Calculated properties

Calculations on H interstitial in amorphous In-Mg-O (In:Mg = 5:1) with hybrid DFT (HSE06) (remark: a learned potential made the glass; not checked against measurements; leaves out levels buried in the valence band; some of its traps are shallow in r2SCAN, and may ionise in a larger cell) yield a standard deviation over sites of the filled Kohn-Sham defect level (charge -1, as a hydroxyl beside two trapped electrons) of 0.40 eV.
With hybrid DFT (HSE06), we obtain for H_O in a-InLaO (In:La = 5:1) (remark: a learned potential made the glass; not checked against measurements; leaves out levels buried in the valence band; some of its traps are shallow in r2SCAN, and may ionise in a larger cell) a standard deviation over sites of the filled Kohn-Sham defect level (charge -1) of 0.51 eV.
Calculations on H_O in a-GaSnO (Ga:Sn = 1:1) with DD-PBE0 (remark: a learned potential made the glass; not checked against measurements; leaves out levels buried in the valence band; some of its traps are shallow in r2SCAN, and may ionise in a larger cell) yield a standard deviation over sites of the filled Kohn-Sham defect level (charge -1) of 0.36 eV.
Calculations on H interstitial in amorphous In-Si-O (In:Si = 14:1) with HSE06 (relaxed in HSE06) (remark: a learned potential made the glass; not checked against measurements; leaves out levels buried in the valence band; some of its traps are shallow in r2SCAN, and may ionise in a larger cell) yield a standard deviation over sites of the filled Kohn-Sham defect level (charge -1, as a hydroxyl beside two trapped electrons) of 0.30 eV.
Calculations on an O vacancy holding one H in amorphous In-Ga-Mg oxide (In:Ga:Mg = 1:1:1) with hybrid DFT (HSE06) (remark: a learned potential made the glass; not checked against measurements; leaves out levels buried in the valence band; some of its traps are shallow in r2SCAN, and may ionise in a larger cell) yield a standard deviation over sites of the filled Kohn-Sham defect level (charge -1) of 0.27 eV.
Calculations on an O vacancy holding one H in amorphous Sn-Zn oxide (Sn:Zn = 2:1) with HSE06 (relaxed in HSE06) (remark: a learned potential made the glass; not checked against measurements; leaves out levels buried in the valence band; some of its traps are shallow in r2SCAN, and may ionise in a larger cell) yield a standard deviation over sites of the filled Kohn-Sham defect level (charge -1) of 0.47 eV.
With DFT (r2SCAN), we obtain for H_O in a-InGeO (In:Ge = 5:1) (remark: a learned potential made the glass; not checked against measurements; leaves out levels buried in the valence band; some of its traps are shallow in r2SCAN, and may ionise in a larger cell) a standard deviation over sites of the filled Kohn-Sham defect level (charge -1) of 0.31 eV.
Calculations on an O vacancy in amorphous In-Ga-Sn-Zn oxide (In:Ga:Sn:Zn = 2:1:1:2) with HISS (remark: a learned potential made the glass; leaves out levels buried in the valence band; some of its traps are shallow in r2SCAN, and may ionise in a larger cell) yield a standard deviation over sites of the filled Kohn-Sham defect level (charge 0) of 0.39 eV.